[PET-MAD-S 1.6 (machine-learned potential)] HgZn3Te3Se [Cm]: transverse speed of sound in a polycrystal = 1.841 km/s, elastic Debye temperature = 200.1 K
[DFT (LDA)] NiAs-type palladium antimonide, (11-20) surface plane, 8.1 Å thin film: density of states within about 0.2 eV of the Fermi level = 0.486 states/eV per atom
[revTPSS] beta-Si3N4 [P63/m], C substituting for N (site 2 of 2), 12.5% C: net spin moment of the cell = 1 μB, largest spin moment on one atom = 0.348 μB
[DFT-PBE] PtSi4 [P4/nbm], neutral platinum vacancy, 40-atom supercell: mean outward shift of the defect site's first shell of neighbours = -0.244 Å, largest shift of a host atom = 0.247 Å